First-principles data

N_O in a-InGaZnO4 (cooling rate 270 K/ps) (oxygen site, original nearest neighbors: Ga 1.82 Å, In 2.13 Å, In 2.18 Å) was studied in HSE06 (remark: a learned potential made the glass; not checked against measurements, and a related check on crystals missed; one site in one model), where its O-vacancy filling reaction energy vs. ½N2 (q_empty = 0, q_filled = -1, E_F at CBM, favorable below zero) equals 0.92 eV and its O-vacancy filling reaction energy vs. ½N2 (q_empty = +2, q_filled = -1, E_F at CBM, favorable below zero) equals 0.61 eV.